HSE06 gives tetragonal Au₅Pt (P4/mmm) a density of states within about 0.2 eV of the Fermi level of 0.271 states/eV per atom. r2SCAN gives tetragonal La₂Pd₂PBiO₂ (P4mm) (under an applied pressure of 2.5 GPa) (remark: without LO-TO splitting) a top optical phonon of 390 cm⁻¹. PBEsol predicts that LiMnO2 (P2/c) has a lattice constant a of 2.767 Å, a lattice constant b of 5.683 Å, a lattice constant c of 5.336 Å, a density of 4.345 g/cm³, a mean distance to the nearest neighbour of 1.930 Å and a β of the conventional cell of 121.2 °. As measured, LiMnO2 (orthorhombic, Pmmn) has a density of 4.2 g/cm³. r2SCAN predicts that orthorhombic Au₃Ag₄ (Immm) (+2.4% uniaxial deformation along [010]) has a density of states within about 0.2 eV of the Fermi level of 0.230 states/eV per atom, an energy relative to the unstrained cell of 1.819 meV/atom and a uniaxial stress, positive in tension of 1.443 GPa. MACE-MPA-0 (machine-learned potential) gives cubic Ti₆Ga₂C (Fm3̄m) an energy of formation of -0.5 eV per atom. r²SCAN+D3(BJ) gives orthorhombic SrO₂ (Cmcm) a lowest optical phonon at the zone centre (negative if imaginary) of 85.91 cm⁻¹, a mean electronic relative permittivity of 2.680 and a long-wavelength refractive index (mean over directions) of 1.637. PBEsol predicts that monoclinic Hg₆S₅Se (C2/m) has a density of states within about 0.4 eV of the Fermi level of 0.404 states/eV per atom. SCAN gives cubic MgAuGa (F4̄3m) a density of states within about 0.4 eV of the Fermi level of 0.368 states/eV per atom. PBEsol+D3(BJ) predicts that rhombohedral Zn₇Se₅Te₂ (R3m) (remark: doubtful: it includes the strain energy of another functional's geometry) has an energy of formation of -0.4 eV per atom. PBEsol gives orthorhombic MgSiN2 (Pna21) (-1.2% uniaxial strain along [100]) an energy relative to the unstrained cell of 1.121 meV/atom and a uniaxial stress, positive in tension of -2.786 GPa. HSE06 gives monoclinic BiTaO₄ (Cm) a lattice constant a of 11.82 Å, a lattice constant b of 3.921 Å, a lattice constant c of 3.977 Å, a density of 8.209 g/cm³, a mean distance to the nearest neighbour of 1.959 Å and a β of the conventional cell of 94.77 °. Experimentally, BiTaO4 (phase not stated) has a density of 9.149 g/cm³ (from XRD lattice parameters). LDA gives cubic LiZrIrGe (F4̄3m) a hole mass (harmonic mean over directions) of 0.630 m_e.